Calculated properties

compound & space group & system & theory & remark & work function φ [eV] \\
\hline
Nb4Ru & C2/m & (110) surface, 12.7 Å film & HSE03+SOC & - & 4.07 \\
GaBP$_{2}$ (11-20) & P3m1 & 5.2 Å thick film & LDA & - & 5.43 \\
zinc diphosphide (010) & Pna2$_{1}$ & 7.6 Å thick film & HSE06 & doubtful & 5.33 \\
MgY$_{3}$Ir$_{3}$Zn$_{2}$ (010) & Amm2 & 12.2 Å thick film & HSE06 & - & 2.95 \\
Sc$_{3}$GeTe$_{2}$ (010) & Fddd & 8.5 Å thick film & LDA & - & 3.95 \\
Ni$_{6}$AuZn$_{5}$ (001) & P2/m & 6.2 Å thick film & HSE06 & doubtful: the cell's symmetry or starting geometry may have kept it from a lower structure & 4.71 \\
Hf$_{3}$TaNi$_{2}$ (110) & Fmm2 & 4.4 Å thick film & PBEsol & - & 3.93 \\
Pt3Au2Cu4 & C2/m & (100) surface, 4.0 Å film & HSE06 & - & 4.68 \\
Sc$_{4}$Au$_{3}$In (11-20) & R-3m & 7.2 Å thick film & SOGGA & - & 3.80 \\
Ti2TaW2Mo4 & C2/m & (001) surface, 13.4 Å film & PBEsol & - & 4.61 \\
MoPd$_{2}$Ge$_{3}$ (110) & Pmc2$_{1}$ & 10.0 Å thick film & HSE12s & - & 4.68 \\
MoFe$_{4}$ (110) & I4/m & 4.5 Å thick film & PBEsol+SOC & doubtful & 4.23 \\
Au$_{5}$AgZn$_{4}$ (110) & P4/mmm & 8.6 Å thick film & r2SCAN+SOC & - & 4.74 \\
Ta$_{2}$Al$_{3}$ & - & thin (100)-oriented layer, approximately 9 Å thick, with Ru on the outermost Al sites & r2SCAN & - & 4.16 \\
Sr$_{2}$Pt$_{2}$In (010) & C2/c & 5.9 Å thick film & vdW-DF2 & - & 2.39 \\
MnSn (10-11) & P6/mmm & 10.6 Å thick film & HSE06 & - & 4.36 \\
NbW (111) & Fd-3m & 18.5 Å thick film & HSE06 & - & 3.59 \\
Sr$_{2}$LaAg$_{6}$ (10-10) & P6/mmm & 7.1 Å thick film & r2SCAN & - & 3.30 \\
Fe3AlGe & R-3m & (10-11) surface, 12.6 Å film & PBEsol & - & 4.48 \\
Ni$_{2}$SeTe$_{2}$ (001) & P-1 & 9.9 Å thick film & HSE06 & - & 4.86 \\
Nb3VGa2C2 & P3m1 & (11-20) surface, 7.7 Å film & mBEEF & - & 3.64 \\
RhPt$_{2}$ & - & thin (001)-oriented layer, ca. 12 Å thick & LDA & - & 5.80 \\
Co$_{2}$Pd$_{3}$Ni$_{4}$ (001) & C2/m & 22.0 Å thick film & r2SCAN & - & 4.79 \\
Zr4FeGa & P4/mcc & (110) surface, 9.1 Å film & r2SCAN & - & 3.12 \\